Computed values

| formula | space group | system | functional | remark | electron affinity [eV] |
|---|---|---|---|---|---|
| GeSSe | P3m1 | sheet, 2 layers | TPSS | doubtful | 6.0 |